Calculated properties

With RPBE//r2SCAN+rVV10, we obtain for the reaction Zn* + 2 F* + HBr(g) → Zn vacancy + ZnFBr(g) + HF(g) at a top Zn atom (originally bonded to 5 F) on (110) surface of ZnF2 (1.65 nm² surface cell) (remark: r2SCAN+rVV10 missed its lab check on which materials etch) an overall reaction energy per atom removed of 1.03 eV. With HSE06 on r2SCAN geometries, we obtain for a Ga atom (neighbours O at 1.78, 1.80 and 1.81 Å; nearest metal In at 2.99 Å; 1.8 Å from the defect) at an O vacancy (charge +1; the missing O was bonded to 1 In and 2 Ga; nearest metals Ga at 1.8 Å, Ga at 1.8 Å, In at 2.3 Å, Zn at 3.1 Å and Ga at 3.4 Å) in amorphous In-Ga-Zn-O (In:Ga:Zn = 1:1:2) (remark: a learned potential made the glass; this form is never the stable one in HSE06) a net s spin on the atom (in its PAW sphere) of 0.024 electrons, a net p spin on the atom (in its PAW sphere) of 0.056 electrons and a net d spin on the atom (in its PAW sphere) of 0.017 electrons. Calculations on the aqueous cleavage of the Si-N bond of Si(OSiH3)2(NH2)-NHSiH3 (a cluster model of silicon oxynitride) by HF with H3O⁺ (3 further explicit waters, etchant at 1 mol/L, its parts already together, associative path) with ωB97M-V/SMD//B3LYP-D4 (remark: this method missed its lab check) yield a Gibbs energy of the third intermediate relative to the separated reactants (adduct, 25 °C) of -75.7 kJ/mol, a Gibbs energy of the fourth transition state relative to the separated reactants (Si-N breaks, 25 °C) of -44.2 kJ/mol and a Gibbs energy of the product complex relative to the separated reactants (25 °C) of -104.2 kJ/mol. Calculations on the gas-phase ionizing electron–GaCl2(OCH2CF3) collision yielding Cl + GaCl(OCH2CF3)⁺ + 2e with the ion in a rearranged structure with r2SCAN-D4//ωB97X-D3(BJ) (remark: not checked against measurements) yield a thermochemical threshold energy at 0 K of 11.78 eV. Calculations on atomic H on the ferromagnetic Co(0001) surface (hydrogen in the energetically favored site, area density 2.1 nm⁻²) with r2SCAN+rVV10 on rescaled rev-vdW-DF2 geometries (remark: the same calculation in rev-vdW-DF2 missed its lab check on pure metals) yield an adsorption energy (H taken from gaseous ½ H2, negative if exothermic) of -0.60 eV. Calculations on the gas-phase reaction BH2(OEt) → BH2(OH) + C2H4 with ωB97M-V//PBE0-D3(BJ) (remark: not checked against measurements) yield a reaction enthalpy at 298 K of 64.0 kJ/mol, a Gibbs energy of reaction at 298 K and 1 bar of 20 kJ/mol, a Gibbs energy of reaction at 500 K and 1 bar of -10 kJ/mol and a Gibbs energy of reaction at 700 K and 1 bar of -40 kJ/mol. Calculations on the gas-phase dissociative ionization e⁻ + SnH2Et → SnHEt⁺ + H + 2 e⁻ with r2SCAN-D4//ωB97X-D3(BJ) (remark: not checked against measurements) yield a thermochemical threshold energy at 0 K of 9.86 eV. With HSE06 on r2SCAN+rVV10 geometries, we obtain for Be-substituted polar orthorhombic ZrO2 with Be on 6.25% of cation sites and 3.12% of the O sites vacant to compensate it (σ = 0, single SQS configuration, Zr30Be2O62) (remark: not checked against measurements) a calculated band gap (counting any defect levels) of 5.14 eV. With DFT-LDA, we obtain for the tetragonal (P42/nmc) phase of ZrO2 doped with Mn on 3.12% of cation sites, with 1.56% of the O sites vacant for charge compensation (σ = 0, single SQS configuration, Zr31MnO63) (remark: not checked against measurements) a mean optical permittivity of 5.62. With r2SCAN + SOC + Boltzmann transport with a constant mean free path, we obtain for In4K (#139) (after r2SCAN structural relaxation) (remark: the same calculation in r2SCAN missed its lab check; the mean Hall coefficient's sign depends on the scattering that is assumed; so anisotropic that a polycrystal's value can lie far from the mean) an apparent carrier density from the size of the mean Hall coefficient at 295 K of 2.52 ×10²² cm⁻³ and a Hall mobility at 295 K per nm of mean free path of 1.04 cm²/(V s). With ωB97X-D3(BJ), we obtain for the gas-phase protolysis Pt(MeCp)(CH3)3 + H2O2 → Pt(MeCp)(CH3)2(OOH) + CH4 an activation entropy at 298 K and 1 bar (from separated reactants, singlet path) of -176.9 J/(mol K) and a zero-point contribution to the activation enthalpy (from separated reactants, singlet path) of -7.7 kJ/mol. With PBEsol on HSE06 geometries, we obtain for Fe on the Zr site in m-O2Zr (charge -1, spin 5/2, about C1 symmetry, nucleus: Fe with 6 O at 1.96 to 2.34 Å, part of the defect and with the most spin) (remark: transition-metal guests' couplings missed their lab check; the orbital term is left out, and may be large) an isotropic ⁵⁷Fe hyperfine coupling a of -16.5 MHz and an axial ⁵⁷Fe hyperfine coupling b (A∥ = a + 2b) of 0.06 MHz. Calculations on the reaction [C6H6N]* + MoCl5 → Cl* + [C6H6N]MoCl4 at a full inhibitor layer of aniline (bound by aniline + OH* → C6H6N* + H2O; 4.2 per nm²) on amorphous HfO2 with 6.7×10¹⁴ OH/cm² (lateral cell area 1.19 nm², under 10 Pa of gas) with transition-state theory on optB88-vdW//r2SCAN+rVV10 (remark: not checked against measurements; one patch of a glass that a learned potential made; the separated products may be too high; with estimated vibrations) yield a log10 of the rate constant of desorption of the gaseous product in s⁻¹ (400 °C) of 13.1. Calculations on an O atom (bonded to 3 Ga; 2.63 Å from the defect) at interstitial H (charge +1; as a hydroxyl; nearest metals Ga at 2.4 Å, Ga at 2.5 Å, Ga at 2.7 Å, Ga at 3.1 Å and Ga at 3.3 Å) in amorphous Ga2O3 with r2SCAN meta-GGA (remark: not checked against measurements; a learned potential made the glass; includes a lasting rearrangement of the glass; without the cell's charged background, about 0.2 eV higher per unit of positive charge; with the core hole its sign may differ) yield an initial-state O 1s binding-energy shift (relative to its element's mean in the defect-free film) of -0.01 eV and an initial-state O 1s binding-energy shift (relative to the same atom without the defect) of -0.02 eV. With HSE06 (partly with r2SCAN force constants) + T-matrix and Boltzmann transport, we obtain for Sn on the Zn site in GaInO4Zn (#160) (ordered approximant, net defect charge +2 e, 1×10²⁶ defects/m³, e-ph scattering omitted) (remark: the same calculation in r2SCAN missed its lab check on dopants that give free carriers; the defect's scattering is probably a little low; the real, disordered material conducts heat much less well) a mean phonon-defect scattering rate (0.5 THz) of 0.016 ns⁻¹, a mean phonon-defect scattering rate (1 THz) of 0.25 ns⁻¹, a mean phonon-defect scattering rate (1.5 THz) of 1.5 ns⁻¹, a mean phonon-defect scattering rate (2 THz) of 8.4 ns⁻¹, a mean phonon-defect scattering rate (3 THz) of 49 ns⁻¹ and a mean phonon-defect scattering rate (4 THz) of 38 ns⁻¹. Calculations on bare anatase TiO2(101) after chlorine-for-oxygen substitution (7.8 O nm⁻² replaced, Cl:O exchange ratio 2:1) (1.16 nm² surface cell) with RPBE//r2SCAN+rVV10 (remark: a rebuilt layer, which a real surface needn't reach) yield a shift of the vacuum level from the unmodified surface (against the potential deep in the slab) of 1.42 eV. With scalar-relativistic r2SCAN, we obtain for an isolated pair of neutral Ar and Ca atoms (lowest electronic state found, relative to the separate atoms) (remark: not checked against measurements) an interaction energy (1.8 Å apart) of 6.139 eV, an interaction energy (2 Å apart) of 3.009 eV, an interaction energy (2.2 Å apart) of 1.516 eV, an interaction energy (2.4 Å apart) of 0.821 eV, an interaction energy (2.6 Å apart) of 0.495 eV and an interaction energy (2.8 Å apart) of 0.331 eV. With B3LYP-D4/C-PCM, we obtain for the second intermediate in the aqueous oxidation of the Si-Ge bond of Si(SiH3)2(OH)-GeH3 (a cluster model of SiGe) by H2O2 (3 further explicit waters, etchant at 1 mol/L, multistep oxidation; at this point: adduct) a Si-Ge distance (bond to the leaving group) of 2.514 Å. With LAK on r2SCAN geometries, we obtain for an In atom (bonded to 6 O; to 5 O without the defect; 2.75 Å from the defect) at interstitial H (charge -1; as a hydroxyl; nearest metals Zn at 2.5 Å, In at 2.7 Å, In at 2.7 Å, In at 2.9 Å and Ga at 3.1 Å) in amorphous In-Ga-Zn oxide (In:Ga:Zn = 4:2:3) (remark: such values missed their lab check, which had only other elements; a learned potential made the glass; it may ionize in a larger cell; metals trap two of the electrons, and in HSE06 such forms are almost never as stable as charge +1) a quadrupole coupling C_Q of ¹¹⁵In of 192 MHz. Calculations on interstitial Al in HfO4Zr (#65) with r2SCAN with HSE06 band edges + a polaron self-interaction correction (remark: a lower state may be missing; the host's gap may be too narrow; the carriers probably lie mostly on the host's atoms) yield a transition level above valence band (+3/+2) of 4.45 eV and a transition level below conduction band (+3/+2) of 0.85 eV. Calculations on the tetragonal (P42/nmc) phase of ZrO2 doped with Sr on 3.12% of cation sites, with 1.56% of the O sites vacant for charge compensation (epitaxially strained to the (001) plane of the polar phase at -2% biaxial strain, in its own lowest-energy orientation, single Zr31SrO63 SQS) with DFT-LDA (remark: not checked against measurements) yield a shortest edge of the pseudocubic cell of 4.921 Å, a middle edge of the pseudocubic cell of 5.118 Å and a longest edge of the pseudocubic cell of 5.135 Å. Calculations on a Si dangling bond (backed by two O and one Si) with Sb in place of the Si near the interface of SiO2 on Si(110) (1.4 angstroms inside the SiO2 (amorphous) from interface 1) with HSE06 hybrid DFT (remark: one site in one model; not checked against measurements) yield a passivation reaction energy (negative if exothermic) exchanging atoms with rhombohedral Sb and Si (Fermi level at mid-gap of Si) of 1.20 eV. Calculations on NiPd2Te2 (#72) (r2SCAN-optimized geometry with lattice parameters c < a < b) with DFT (PBEsol) yield a ballistic conductance per area (across the (001) plane) of 0.421 ×10¹⁵ S/m², a ballistic conductance per area (across the (100) plane) of 0.417 ×10¹⁵ S/m², a ballistic conductance per area (across the (010) plane) of 0.428 ×10¹⁵ S/m², a ballistic conductance per area (across the (110) plane) of 0.439 ×10¹⁵ S/m², a ballistic conductance per area (across the (101) plane) of 0.417 ×10¹⁵ S/m² and a ballistic conductance per area (across the (011) plane) of 0.424 ×10¹⁵ S/m². Calculations on the gas-phase dissociative ionization e⁻ + Ru(allyl)I(CO)3 → RuI(CO)3⁺ + allyl + 2 e⁻ with PBE0-D3(BJ)//ωB97X-D3(BJ) (remark: not checked against measurements) yield a thermochemical threshold energy at 0 K of 10.31 eV.